CsVO2 [Cmce] by PBE+U -> maximum site-projected spin moment 1.900 μB
Zr2CN [R-3m] by DFT-LDA -> density of states within about 0.2 eV of the Fermi energy 0.255 states/eV per atom, mean Fermi speed 8.118 10⁵ m/s